Calculated properties

orthorhombic Ga1 In1 La1 Sn1 (Pmmm, No. 47) by DFT-r2SCAN → Sn 5s PDOS per atom integrated over occupied states 1.4, DOS-weighted average of E − EF over occupied Sn 5s states -7.06 eV, Sn 5p PDOS per atom integrated over occupied states 2.4, DOS-weighted average of E − EF over occupied Sn 5p states -2.47 eV
orthorhombic Ac2 H8 Sr1 (Immm, No. 71) by DFT-HSE06 → calculated band gap Eg 2.42 eV
triclinic Cs1 F12 K2 V3 (P1̄, No. 2) by r2SCAN+U → electric field gradient Vzz at Cs 10.3 ×10²¹ V/m², cesium electric field gradient (EFG) asymmetry parameter 0.84, magnitude of the Cs quadrupole coupling constant 0.854 MHz, frequency of the uppermost Cs NQR line 0.169 MHz, electric field gradient Vzz at K -0.86 ×10²¹ V/m², potassium electric field gradient (EFG) asymmetry parameter 0.61
orthorhombic Nb1 Ti1 (Pmma, No. 51) by DFT-r2SCAN → E_form 0.05 eV per atom
triclinic Cu4 Ni1 S7 Si2 (P1, No. 1) by DFT-r2SCAN → ΔE to next VB (same spin) 0.10 eV
AgGeF6 (C2/m) by r2SCAN+rVV10 → average volume per atom 13.5 A^3/atom
orthorhombic Hf5 Zn6 Zr1 (Immm, No. 71) by DFT-r2SCAN → Fermi-level DOS including spin-orbit effects 0.22 per eV per atom, E_coh (SOC) 3.96 eV per atom
monoclinic C1 N1 Ti4 (P2/m, No. 10) by DFT-r2SCAN → unscreened plasma energy of the conduction electrons 3.46 eV, lowest unscreened intraband plasma energy over electric-field directions 3.14 eV, lowest plasmon energy 16.21 eV, solar absorptance of an opaque sample 51 %, luminous transmittance of a 10 nm thick film 30 %, hyperbolic window width 0.00 eV